* orthorhombic FeGeOSe (No. 29): DFT (r2SCAN) (remark: not the ground state; doubtful: it includes the strain energy of another functional's geometry) formation energy -0.66 eV per atom